Relaxed structures from a DFT study of Ga on Si's site next to In on Si's site in Si (Fd-3m)

They can include metastable forms and reference structures, such as a clean host or a free molecule. Learned potentials proposed many of the starting structures, and made any amorphous part.

A periodic cell (GaInSi214, charge -2), relaxed in HSE06:
216
Lattice="16.3327 0 0 0 0 16.3327 0 -16.3327 0" pbc="T T T"
Si 0.681 -15.652 0.674
Si 6.133 -15.655 0.688
Si 11.553 -15.653 0.697
Si 3.399 -12.934 0.675
Si 8.854 -12.928 0.689
Si 14.289 -12.929 0.679
Si 0.678 -10.2 0.688
Si 6.124 -10.209 0.68
Si 11.57 -10.208 0.679
Si 3.404 -7.478 0.689
Si 8.847 -7.486 0.68
Si 14.291 -7.485 0.678
Si 0.68 -4.78 0.697
Si 6.125 -4.763 0.679
Si 11.572 -4.761 0.678
Si 3.403 -2.044 0.679
Si 8.847 -2.042 0.678
Si 14.297 -2.035 0.673
Si 4.763 -14.291 2.041
Si 10.203 -14.291 2.046
Si 15.653 -14.292 2.039
Si 2.042 -11.57 2.041
Si 7.484 -11.568 2.043
Si 12.93 -11.569 2.041
Si 4.764 -8.849 2.043
Si 10.208 -8.848 2.042
Si 15.65 -8.843 2.044
Si 2.041 -6.13 2.046
Si 7.485 -6.125 2.042
Si 12.93 -6.124 2.04
Si 4.764 -3.403 2.041
Si 10.209 -3.402 2.04
Si 15.651 -3.401 2.04
Si 2.041 -0.68 2.039
Si 7.49 -0.683 2.044
Si 12.932 -0.682 2.04
Si 3.402 -15.653 3.404
Si 8.854 -15.654 3.396
Si 14.291 -15.653 3.402
Si 0.68 -12.931 3.404
Si 6.124 -12.93 3.404
Si 11.56 -12.928 3.395
Si 3.403 -10.209 3.404
Si 8.845 -10.208 3.404
Si 14.29 -10.208 3.402
Si 0.679 -7.479 3.396
Si 6.125 -7.488 3.404
Si 11.57 -7.486 3.402
Si 3.404 -4.773 3.395
Si 8.847 -4.763 3.402
Si 14.291 -4.761 3.402
Si 0.68 -2.042 3.402
Si 6.125 -2.042 3.402
Si 11.571 -2.042 3.402
Si 7.505 -14.292 4.745
Si 12.913 -14.29 4.747
Si 2.04 -8.828 4.745
Si 2.042 -3.42 4.747
Si 2.04 -14.292 4.768
Si 4.757 -11.576 4.77
Si 10.207 -11.568 4.765
Si 15.65 -11.567 4.764
Si 7.483 -8.85 4.767
Si 12.93 -8.848 4.765
Si 4.764 -6.126 4.765
Si 10.208 -6.125 4.764
Si 15.65 -6.127 4.759
Si 7.485 -3.403 4.765
Si 12.932 -3.401 4.765
Si 4.766 -0.683 4.764
Si 10.205 -0.683 4.759
Si 15.657 -0.676 4.769
Si 11.561 -15.655 6.117
Si 0.683 -15.65 6.138
Si 6.154 -15.646 6.096
Si 3.398 -12.935 6.137
Si 8.846 -12.93 6.126
Si 14.27 -12.938 6.102
Si 0.687 -10.179 6.096
Si 6.121 -10.212 6.129
Si 11.569 -10.209 6.126
Si 3.403 -7.487 6.126
Si 8.845 -7.488 6.125
Si 14.29 -7.486 6.124
Si 0.678 -4.771 6.117
Si 6.124 -4.764 6.126
Si 11.57 -4.763 6.125
Si 3.395 -2.063 6.102
Si 8.847 -2.042 6.124
Si 14.293 -2.04 6.128
Si 4.795 -14.315 7.455
Si 10.208 -14.291 7.486
Si 15.624 -14.275 7.466
Si 7.479 -11.576 7.492
Si 12.931 -11.569 7.486
Si 2.018 -11.538 7.455
Si 4.757 -8.854 7.492
Si 10.207 -8.849 7.485
Si 15.65 -8.847 7.484
Si 2.042 -6.124 7.486
Si 7.484 -6.126 7.485
Si 12.93 -6.124 7.485
Si 4.764 -3.402 7.486
Si 10.208 -3.403 7.485
Si 15.66 -3.409 7.481
Si 2.057 -0.709 7.466
Si 7.486 -0.683 7.484
Si 12.924 -0.673 7.481
Si 3.494 -15.734 8.755
Si 8.846 -15.653 8.847
Si 14.292 -15.664 8.841
Si 0.599 -12.839 8.755
Si 8.846 -10.209 8.847
Si 0.68 -7.487 8.847
Si 6.124 -7.487 8.847
Si 11.56 -7.478 8.845
Si 8.854 -4.773 8.845
Si 14.289 -4.763 8.846
Si 0.669 -2.041 8.841
Si 11.57 -2.044 8.846
Si 6.112 -12.935 8.852
Si 11.574 -12.934 8.85
Si 3.398 -10.221 8.852
Si 14.27 -10.186 8.855
Si 3.399 -4.759 8.85
Si 6.147 -2.063 8.855
In 2.032 -14.3 10.217
Si 7.482 -14.292 10.209
Si 12.942 -14.293 10.209
Si 10.208 -11.57 10.208
Si 4.795 -11.538 10.232
Si 15.624 -11.549 10.192
Si 2.04 -8.851 10.209
Si 7.505 -8.828 10.209
Si 12.913 -8.83 10.207
Si 4.763 -6.124 10.208
Si 10.203 -6.13 10.208
Si 15.653 -6.123 10.208
Si 2.04 -3.391 10.209
Si 7.503 -3.42 10.207
Si 12.903 -3.43 10.214
Si 4.784 -0.709 10.192
Si 10.21 -0.68 10.208
Si 15.609 -0.724 10.196
Si 14.264 -2.069 11.542
Si 11.575 -15.652 11.569
Si 6.111 -15.65 11.566
Si 8.846 -12.931 11.569
Si 14.292 -12.925 11.581
Si 0.683 -10.221 11.566
Si 6.154 -10.179 11.562
Si 11.561 -10.2 11.571
Si 3.402 -7.487 11.569
Si 8.854 -7.479 11.571
Si 14.291 -7.485 11.57
Si 0.681 -4.758 11.569
Si 6.133 -4.771 11.571
Si 11.553 -4.78 11.569
Si 3.408 -2.041 11.581
Si 8.847 -2.042 11.57
Ga 0.577 -15.756 11.672
Si 3.494 -12.839 11.65
Si 10.21 -14.292 12.929
Si 7.486 -11.567 12.932
Si 12.924 -11.564 12.922
Si 15.657 -8.853 12.925
Si 4.766 -8.847 12.932
Si 10.205 -8.843 12.932
Si 2.041 -6.123 12.929
Si 7.49 -6.127 12.932
Si 12.932 -6.123 12.931
Si 4.769 -3.409 12.922
Si 10.209 -3.401 12.931
Si 15.655 -3.388 12.927
Si 7.48 -0.676 12.925
Si 12.944 -0.678 12.927
Si 4.784 -14.275 12.958
Si 15.609 -14.28 12.973
Si 2.057 -11.549 12.958
Si 2.053 -0.724 12.973
Si 3.408 -15.664 14.29
Si 8.847 -15.653 14.291
Si 14.264 -15.626 14.318
Si 0.669 -12.925 14.29
Si 6.147 -12.938 14.313
Si 11.57 -12.929 14.293
Si 3.395 -10.186 14.313
Si 8.847 -10.208 14.292
Si 14.293 -10.211 14.29
Si 0.68 -7.485 14.291
Si 6.125 -7.486 14.292
Si 11.571 -7.485 14.292
Si 3.403 -4.763 14.293
Si 8.847 -4.761 14.292
Si 14.297 -4.757 14.285
Si 0.707 -2.069 14.318
Si 6.121 -2.04 14.29
Si 11.576 -2.035 14.285
Si 2.04 -14.293 15.64
Si 12.934 -3.399 15.648
Si 15.655 -0.678 15.638
Si 7.503 -14.29 15.669
Si 12.903 -14.298 15.679
Si 4.764 -11.569 15.651
Si 10.208 -11.569 15.652
Si 15.66 -11.564 15.658
Si 2.042 -8.83 15.669
Si 7.485 -8.848 15.652
Si 12.932 -8.849 15.65
Si 4.764 -6.124 15.652
Si 10.209 -6.124 15.652
Si 15.651 -6.123 15.65
Si 2.035 -3.43 15.679
Si 7.484 -3.401 15.65
Si 4.769 -0.673 15.658
Si 10.209 -0.682 15.65

A periodic cell (GaInSi214), relaxed in HSE06:
216
Lattice="16.3327 0 0 0 0 16.3327 0 -16.3327 0" pbc="T T T"
Si 11.589 -15.67 0.663
Si 6.132 -15.649 0.683
Si 14.309 -12.95 0.663
Si 3.445 -12.889 0.684
Si 8.857 -12.936 0.678
Si 0.684 -10.209 0.681
Si 6.141 -10.2 0.685
Si 11.575 -10.218 0.678
Si 3.406 -7.493 0.687
Si 8.839 -7.502 0.685
Si 14.288 -7.493 0.683
Si 0.677 -4.804 0.718
Si 6.132 -4.768 0.687
Si 11.528 -4.806 0.684
Si 3.443 -2.038 0.718
Si 8.847 -2.045 0.681
Si 0.871 -15.566 0.766
Si 14.205 -2.233 0.766
Si 4.774 -14.287 2.045
Si 10.226 -14.303 2.029
Si 15.683 -14.285 2.048
Si 2.05 -11.562 2.044
Si 7.496 -11.573 2.04
Si 12.942 -11.587 2.029
Si 10.212 -8.858 2.04
Si 15.654 -8.852 2.043
Si 4.771 -8.85 2.046
Si 7.488 -6.132 2.046
Si 12.926 -6.135 2.045
Si 10.201 -3.412 2.044
Si 7.491 -0.682 2.043
Si 12.924 -0.712 2.048
Si 2.047 -6.15 2.065
Si 15.654 -3.467 2.102
Si 4.789 -3.408 2.065
Si 2.106 -0.682 2.102
Si 8.857 -15.654 3.397
Si 14.309 -15.67 3.382
Si 3.445 -15.648 3.444
Si 0.691 -12.917 3.416
Si 6.135 -12.929 3.404
Si 11.578 -12.939 3.394
Si 3.408 -10.205 3.409
Si 8.852 -10.213 3.403
Si 14.293 -10.218 3.397
Si 0.681 -7.503 3.418
Si 6.125 -7.486 3.409
Si 11.568 -7.496 3.404
Si 3.406 -4.767 3.408
Si 8.844 -4.77 3.409
Si 14.287 -4.806 3.444
Si 11.556 -2.052 3.416
Si 0.683 -2.044 3.406
Si 6.141 -2.042 3.418
Si 12.942 -14.303 4.745
Si 2.05 -14.288 4.771
Si 7.497 -14.292 4.759
Si 4.771 -11.569 4.763
Si 10.215 -11.576 4.757
Si 15.656 -11.563 4.77
Si 2.047 -8.85 4.774
Si 12.931 -8.858 4.759
Si 7.489 -8.85 4.764
Si 15.654 -6.152 4.789
Si 4.765 -6.126 4.771
Si 10.208 -6.132 4.763
Si 2.044 -3.405 4.768
Si 7.489 -3.408 4.774
Si 12.927 -3.412 4.771
Si 4.791 -0.682 4.789
Si 10.202 -0.685 4.77
Si 15.657 -0.685 4.766
Si 0.684 -15.651 6.124
Si 11.575 -15.654 6.114
Si 6.141 -15.647 6.132
Si 3.408 -12.924 6.127
Si 8.852 -12.93 6.12
Si 14.293 -12.936 6.114
Si 0.683 -10.204 6.129
Si 6.126 -10.206 6.126
Si 11.568 -10.213 6.12
Si 3.402 -7.482 6.133
Si 8.845 -7.487 6.126
Si 14.286 -7.502 6.132
Si 0.681 -4.767 6.129
Si 6.121 -4.764 6.133
Si 11.562 -4.77 6.128
Si 3.406 -2.042 6.129
Si 8.843 -2.044 6.129
Si 14.29 -2.045 6.124
Si 4.771 -14.287 7.483
Si 10.212 -14.292 7.475
Si 15.654 -14.289 7.481
Si 2.047 -11.558 7.482
Si 7.489 -11.569 7.483
Si 12.931 -11.573 7.475
Si 4.765 -8.844 7.489
Si 10.207 -8.85 7.483
Si 15.652 -8.847 7.486
Si 2.041 -6.12 7.495
Si 7.483 -6.126 7.489
Si 12.925 -6.132 7.483
Si 4.759 -3.402 7.495
Si 10.197 -3.408 7.482
Si 15.651 -3.405 7.485
Si 2.044 -0.679 7.485
Si 7.486 -0.681 7.486
Si 12.928 -0.682 7.481
Si 3.407 -15.646 8.839
Si 8.839 -15.647 8.83
Si 14.288 -15.649 8.84
Si 0.681 -12.914 8.83
Si 6.125 -12.924 8.846
Si 11.568 -12.929 8.836
Si 8.845 -10.206 8.845
Si 14.286 -10.2 8.83
Si 0.679 -7.487 8.846
Si 11.563 -7.486 8.846
Si 14.284 -4.768 8.839
Si 0.677 -2.039 8.844
Si 6.126 -2.04 8.846
Si 11.553 -2.042 8.83
Si 3.402 -10.199 8.851
Si 6.12 -7.481 8.852
Si 3.393 -4.755 8.862
Si 8.838 -4.764 8.851
Si 2.047 -14.268 10.183
Si 7.488 -14.287 10.2
Si 12.926 -14.287 10.198
Si 4.765 -11.562 10.207
Si 10.208 -11.569 10.201
Si 15.654 -11.543 10.181
Si 2.041 -8.838 10.213
Si 7.483 -8.844 10.207
Si 12.925 -8.85 10.2
Si 4.757 -6.118 10.215
Si 10.2 -6.126 10.207
Si 15.642 -6.133 10.2
Si 2.028 -3.389 10.225
Si 7.476 -3.402 10.213
Si 12.907 -3.408 10.183
Si 4.772 -0.671 10.2
Si 10.182 -0.682 10.181
Si 15.649 -0.678 10.2
Si 0.677 -15.615 11.529
Si 11.528 -15.648 11.527
Si 14.287 -12.889 11.526
Si 14.254 -2.038 11.529
Si 6.132 -15.646 11.565
Si 3.406 -12.924 11.566
Si 8.844 -12.924 11.563
Si 0.681 -10.204 11.565
Si 6.121 -10.199 11.569
Si 11.562 -10.205 11.563
Si 3.393 -7.471 11.578
Si 8.838 -7.482 11.569
Si 14.284 -7.493 11.565
Si 0.656 -4.765 11.567
Si 6.109 -4.755 11.578
Si 11.563 -4.767 11.566
Si 3.404 -2.017 11.567
Si 8.843 -2.042 11.566
Si 4.789 -14.268 12.925
Si 10.201 -14.288 12.921
Si 15.654 -14.231 12.865
Si 2.044 -11.565 12.927
Si 7.489 -11.558 12.924
Si 12.927 -11.562 12.921
Si 10.197 -8.85 12.924
Si 4.759 -8.838 12.93
Si 15.651 -8.847 12.928
Si 2.028 -6.108 12.944
Si 7.476 -6.12 12.93
Si 12.907 -6.15 12.925
Si 4.747 -3.389 12.944
Si 10.204 -3.405 12.927
Si 15.541 -3.433 12.9
Si 7.486 -0.679 12.928
Si 12.87 -0.682 12.866
Si 2.071 -0.57 12.9
Ga 0.923 -2.284 14.048
Si 14.205 -15.566 14.1
Si 8.847 -15.651 14.288
Si 3.443 -15.615 14.294
Si 0.683 -12.926 14.288
Si 6.142 -12.914 14.29
Si 11.555 -12.917 14.281
Si 3.406 -10.204 14.291
Si 8.843 -10.204 14.288
Si 14.29 -10.209 14.288
Si 0.677 -7.489 14.294
Si 6.126 -7.487 14.293
Si 11.553 -7.503 14.29
Si 3.404 -4.765 14.316
Si 8.843 -4.767 14.291
Si 14.254 -4.804 14.294
Si 6.127 -2.039 14.294
Si 11.565 -2.044 14.288
Si 12.924 -14.285 15.621
Si 10.202 -11.563 15.648
Si 15.657 -11.567 15.647
Si 10.206 -0.685 15.647
Si 7.491 -14.289 15.651
Si 2.106 -14.231 15.65
Si 4.791 -11.543 15.65
Si 12.928 -8.852 15.651
Si 2.044 -8.847 15.653
Si 7.486 -8.847 15.652
Si 10.182 -6.152 15.65
Si 4.772 -6.133 15.662
Si 15.649 -6.133 15.655
Si 12.87 -3.467 15.65
Si 7.486 -3.405 15.653
Si 4.771 -0.678 15.655
Si 2.071 -3.433 15.763
In 15.511 -0.539 15.793

A periodic cell (GaInSi214, charge -2), relaxed in HSE06:
216
Lattice="16.3327 0 0 0 0 16.3327 0 -16.3327 0" pbc="T T T"
Si 6.12 -15.655 0.676
Si 11.582 -15.657 0.675
Si 3.424 -12.908 0.672
Si 8.848 -12.931 0.68
Si 14.296 -12.942 0.675
Si 0.681 -10.209 0.679
Si 6.134 -10.2 0.682
Si 11.57 -10.209 0.68
Si 3.405 -7.484 0.681
Si 8.839 -7.494 0.682
Si 14.295 -7.481 0.676
Si 0.692 -4.763 0.686
Si 6.124 -4.766 0.681
Si 11.547 -4.785 0.672
Si 3.402 -2.053 0.686
Si 8.848 -2.042 0.679
Si 0.762 -15.56 0.772
Si 14.2 -2.123 0.772
Si 4.763 -14.291 2.041
Si 10.215 -14.298 2.034
Si 2.044 -11.569 2.043
Si 7.487 -11.57 2.042
Si 12.937 -11.575 2.034
Si 4.764 -8.846 2.042
Si 10.21 -8.848 2.042
Si 15.652 -8.846 2.041
Si 2.034 -6.13 2.046
Si 7.485 -6.124 2.042
Si 12.93 -6.124 2.041
Si 4.77 -3.394 2.046
Si 10.208 -3.404 2.043
Si 7.485 -0.68 2.041
Si 15.676 -14.26 2.072
Si 15.637 -3.431 2.061
Si 2.07 -0.665 2.061
Si 12.899 -0.704 2.072
Si 3.424 -15.66 3.424
Si 8.848 -15.652 3.401
Si 14.296 -15.657 3.39
Si 0.674 -12.901 3.431
Si 6.125 -12.931 3.401
Si 11.573 -12.934 3.398
Si 3.403 -10.207 3.402
Si 8.849 -10.209 3.402
Si 14.291 -10.209 3.401
Si 0.683 -7.493 3.41
Si 6.124 -7.484 3.402
Si 11.57 -7.486 3.401
Si 3.401 -4.762 3.399
Si 8.847 -4.764 3.402
Si 14.299 -4.785 3.424
Si 0.678 -2.039 3.389
Si 6.132 -2.044 3.41
Si 11.54 -2.035 3.431
Si 2.044 -14.289 4.763
Si 7.487 -14.29 4.762
Si 12.937 -14.298 4.757
Si 4.764 -11.57 4.762
Si 10.211 -11.572 4.76
Si 15.653 -11.55 4.782
Si 2.044 -8.849 4.767
Si 7.486 -8.847 4.763
Si 12.929 -8.848 4.762
Si 4.762 -6.122 4.762
Si 10.209 -6.125 4.762
Si 15.651 -6.142 4.78
Si 2.037 -3.398 4.757
Si 7.489 -3.404 4.767
Si 12.928 -3.404 4.763
Si 4.781 -0.679 4.78
Si 10.189 -0.682 4.782
Si 15.653 -0.682 4.759
Si 0.681 -15.653 6.123
Si 6.134 -15.65 6.132
Si 11.57 -15.652 6.123
Si 3.403 -12.93 6.125
Si 8.849 -12.93 6.123
Si 14.291 -12.931 6.123
Si 0.682 -10.201 6.131
Si 6.124 -10.208 6.124
Si 11.569 -10.209 6.123
Si 3.403 -7.483 6.125
Si 8.847 -7.485 6.124
Si 14.289 -7.494 6.132
Si 0.681 -4.763 6.125
Si 6.122 -4.764 6.125
Si 11.569 -4.764 6.125
Si 3.403 -2.042 6.125
Si 8.84 -2.043 6.131
Si 14.292 -2.042 6.123
Si 4.764 -14.29 7.486
Si 10.21 -14.29 7.484
Si 15.652 -14.291 7.486
Si 2.044 -11.565 7.483
Si 7.486 -11.569 7.485
Si 12.929 -11.57 7.484
Si 15.652 -8.851 7.481
Si 4.763 -8.845 7.487
Si 10.209 -8.847 7.485
Si 2.043 -6.123 7.487
Si 7.485 -6.124 7.487
Si 12.93 -6.124 7.486
Si 4.762 -3.404 7.487
Si 10.204 -3.404 7.483
Si 15.653 -3.402 7.488
Si 2.041 -0.681 7.488
Si 7.491 -0.68 7.481
Si 12.931 -0.68 7.486
Si 3.405 -15.651 8.847
Si 8.839 -15.65 8.838
Si 0.683 -12.922 8.839
Si 6.124 -12.93 8.848
Si 11.57 -12.931 8.846
Si 3.403 -10.207 8.849
Si 8.847 -10.208 8.847
Si 14.289 -10.2 8.838
Si 0.681 -7.502 8.83
Si 6.122 -7.483 8.849
Si 11.569 -7.484 8.848
Si 8.846 -4.764 8.849
Si 14.29 -4.766 8.847
Si 6.141 -2.042 8.83
Si 11.561 -2.044 8.839
Si 14.295 -15.655 8.851
Si 3.397 -4.757 8.853
Si 0.681 -2.041 8.853
Si 2.034 -14.286 10.202
Si 7.485 -14.29 10.208
Si 12.93 -14.291 10.208
Si 4.762 -11.57 10.209
Si 10.209 -11.57 10.207
Si 15.651 -11.552 10.19
Si 2.043 -8.845 10.209
Si 7.485 -8.845 10.208
Si 12.93 -8.846 10.208
Si 15.659 -6.151 10.181
Si 4.76 -6.121 10.211
Si 10.21 -6.122 10.209
Si 2.039 -3.4 10.222
Si 7.484 -3.404 10.209
Si 12.925 -3.394 10.202
Si 4.791 -0.687 10.181
Si 10.191 -0.679 10.19
Si 15.654 -0.682 10.219
Si 11.547 -15.66 11.547
Si 14.299 -12.908 11.547
Si 0.654 -4.791 11.541
Si 3.43 -2.015 11.541
Si 6.124 -15.651 11.566
Si 0.692 -15.646 11.569
Si 3.401 -12.933 11.57
Si 8.847 -12.93 11.568
Si 0.681 -10.207 11.569
Si 6.122 -10.207 11.568
Si 11.569 -10.207 11.568
Si 3.397 -7.479 11.575
Si 8.846 -7.483 11.568
Si 14.29 -7.485 11.566
Si 6.118 -4.757 11.575
Si 11.572 -4.762 11.57
Si 14.286 -2.053 11.569
Si 8.846 -2.042 11.569
Si 4.77 -14.286 12.938
Si 10.208 -14.289 12.928
Si 15.637 -14.271 12.901
Si 2.037 -11.574 12.934
Si 7.489 -11.565 12.928
Si 12.928 -11.569 12.928
Si 4.762 -8.845 12.928
Si 10.204 -8.849 12.928
Si 15.653 -8.844 12.93
Si 2.039 -6.11 12.932
Si 7.484 -6.123 12.928
Si 12.925 -6.13 12.938
Si 4.75 -3.4 12.932
Si 10.214 -3.398 12.934
Si 15.641 -3.446 12.886
Si 2.085 -0.669 12.886
Si 7.484 -0.681 12.93
Si 12.91 -0.665 12.901
Si 14.2 -15.56 14.209
Ga 0.784 -2.145 14.187
Si 8.848 -15.653 14.29
Si 3.402 -15.646 14.279
Si 0.678 -12.943 14.293
Si 6.132 -12.922 14.288
Si 11.54 -12.901 14.297
Si 3.403 -10.207 14.29
Si 8.84 -10.201 14.289
Si 14.292 -10.209 14.29
Si 0.681 -7.479 14.291
Si 6.141 -7.502 14.29
Si 11.561 -7.493 14.288
Si 3.43 -4.791 14.317
Si 8.846 -4.763 14.29
Si 14.286 -4.763 14.279
Si 6.119 -2.041 14.291
Si 11.582 -2.039 14.293
Si 12.899 -14.26 15.628
Si 4.791 -6.151 15.645
In 15.661 -0.69 15.643
Si 2.07 -14.271 15.667
Si 7.485 -14.291 15.652
Si 4.781 -11.552 15.653
Si 15.653 -11.573 15.65
Si 10.189 -11.55 15.65
Si 7.491 -8.851 15.652
Si 2.041 -8.844 15.651
Si 12.931 -8.846 15.652
Si 10.191 -6.142 15.653
Si 15.654 -6.113 15.65
Si 2.085 -3.446 15.663
Si 7.484 -3.402 15.651
Si 12.91 -3.431 15.667
Si 4.752 -0.682 15.65
Si 10.212 -0.681 15.65
